DFT results

With vdW-DF, we obtain for orthorhombic Zn₃SSeTe [Imm2] an electron band mass of 0.12 m_e.

With HISS, we obtain for Cu2MnZrS4 [Fmm2] an electron band mass of 0.68 m_e.

Calculations on tetragonal Li₂MgSnSe₄ [I4̄] with DFT-PBEsol yield an electron band mass of 0.28 m_e.

With DFT-r2SCAN, we obtain for MgMoN2 [P63/mmc] an electron band mass of 0.59 m_e.

Calculations on trigonal YLuLa₂O₆ [P3̄m1] with DFT-PBEsol yield an electron band mass of 0.48 m_e.

Calculations on MgMn2SiO6 [R3] with DFT-r2SCAN (remark: not the ground state) yield an electron band mass of 1.93 m_e.

With MGGAC, we obtain for orthorhombic GeH₃Cl [Cmc2₁] (under 1 GPa) an electron band mass of 0.59 m_e.

Calculations on monoclinic Li₂SrGeS₃Se [Cm] with DFT-r2SCAN yield an electron band mass of 0.43 m_e.